First-principles data

r²SCAN+rVV10 predicts that NiAuGa intermetallic (#99) has a density of 13.10 g/cm³, an energy above competing phases of 76 meV/atom, a cohesive energy of 4.12 eV/atom and a states at Fermi level of 0.37 per eV per atom.

r²SCAN+U predicts that Fe5LaCa2Ba2O13 (#46) has a density of 5.37 g/cm³ and an energy above competing phases of 9 meV/atom.

DFT-r2SCAN gives K3SbO (P1) a density of 2.67 g/cm³, an energy above competing phases of 26 meV/atom and a cohesive energy of 2.64 eV/atom.

DFT-r2SCAN predicts that the tantalum niobium antimonide Ta3Nb3Sb2 (#99) has a density of 10.83 g/cm³, an energy above competing phases of 149 meV/atom, a cohesive energy of 6.15 eV/atom and a states at Fermi level of 0.64 per eV per atom.

DFT-r2SCAN predicts that the titanium cadmium antimonide Ti2CdSb3 (#115) has a density of 7.34 g/cm³, a cohesive energy of 3.29 eV/atom and a states at Fermi level of 0.544 per eV per atom.

DFT-r2SCAN predicts that Zr5ZnSb2 (I4/mcm) has a density of 7.43 g/cm³, an energy above competing phases of -2 meV/atom, a cohesive energy of 5.05 eV/atom and a states at Fermi level of 0.60 per eV per atom.

DFT-r2SCAN predicts that HoPdGa2 intermetallic (#63) has a density of 9.45 g/cm³, an energy above competing phases of -32 meV/atom and a states at Fermi level of 0.37 per eV per atom.

DFT-r2SCAN predicts that the tantalum niobium indium sulfide Ta7Nb2InS2 (#123) has a density of 11.66 g/cm³, a cohesive energy of 6.76 eV/atom and a states at Fermi level of 0.694 per eV per atom.

r²SCAN+rVV10 predicts that KPtCu intermetallic (#129) has a density of 7.11 g/cm³, an energy above competing phases of 323 meV/atom, a cohesive energy of 3.56 eV/atom and a states at Fermi level of 0.42 per eV per atom.

r²SCANh predicts that Sn4Be5Cu4Li6SiS20 (#82) has a density of 3.31 g/cm³ and an energy above competing phases of 7 meV/atom.

r²SCAN+rVV10 gives vacancy-ordered double perovskite cesium hafnium iodide a density of 5.16 g/cm³, an energy above competing phases of -69 meV/atom and a cohesive energy of 3.34 eV/atom.

DFT-r2SCAN predicts that SrZn2As2 (P-3m1) has a density of 5.47 g/cm³, an energy above competing phases of -91 meV/atom and a cohesive energy of 2.91 eV/atom.

r²SCAN+rVV10 gives InBe2Hg2CuTe6 (#5) a density of 6.64 g/cm³, an energy above competing phases of 14 meV/atom and a cohesive energy of 2.89 eV/atom.

r²SCAN+rVV10 predicts that Cs2Au intermetallic (#194) has a density of 4.03 g/cm³, an energy above competing phases of 80 meV/atom, a cohesive energy of 1.94 eV/atom and a states at Fermi level of 0.67 per eV per atom.

r²SCAN+rVV10 predicts that SnGeSe2 (#26) has a density of 5.73 g/cm³, an energy above competing phases of 21 meV/atom and a cohesive energy of 3.57 eV/atom.

DFT-PBEsol gives the tantalum palladium telluride TaPd5Te (#123) a density of 11.61 g/cm³, an energy above competing phases of 98 meV/atom and a states at Fermi level of 0.94 per eV per atom.

DFT-r2SCAN gives the tantalum platinum germanide Ta4Pt5Ge5 (#82) a density of 12.68 g/cm³, an energy above competing phases of 0 meV/atom and a cohesive energy of 6.22 eV/atom.

r²SCAN+rVV10 gives the potassium thulium zirconium selenide KTmZrSe4 (#2) a density of 4.84 g/cm³ and an energy above competing phases of 5 meV/atom.

DFT-r2SCAN gives Sc3Ni6Al2 (Im-3m) a density of 5.76 g/cm³, an energy above competing phases of -5 meV/atom, a cohesive energy of 4.87 eV/atom and a states at Fermi level of 0.56 per eV per atom.

r²SCAN+rVV10 gives MoIn31Se40S8 (#1) a density of 5.87 g/cm³ and an energy above competing phases of 78 meV/atom.

vdW-DF-cx gives Lu2Sc2O6H2Se (#166) a density of 6.48 g/cm³ and an energy above competing phases of 61 meV/atom.

DFT-r2SCAN predicts that In2ZnGeN4 (#121) has a density of 6.57 g/cm³, an energy above competing phases of 47 meV/atom and a cohesive energy of 3.83 eV/atom.

r²SCAN+rVV10 gives SrPb2Bi2 intermetallic (#63) a density of 9.40 g/cm³, an energy above competing phases of 25 meV/atom, a cohesive energy of 3.06 eV/atom and a states at Fermi level of 0.36 per eV per atom.

DFT-r2SCAN predicts that Na2Ca4O10 (#14) has a density of 3.05 g/cm³, an energy above competing phases of 37 meV/atom and a cohesive energy of 4.33 eV/atom.